formula  space group  system  method  result
La2Cu2O5  Pbam  +2.4% biaxial strain in the (001) plane, other dimensions held  r²SCAN+SOC  calculated Eg 0.0 eV
Y₉Al₃SO₂  P-3m1, No. 164  -0.75% uniaxial strain along [0001]  PET-OMat-S (machine-learned potential)  strain energy 0.367 meV per atom; axial stress under uniaxial loading (tensile positive) -0.688 GPa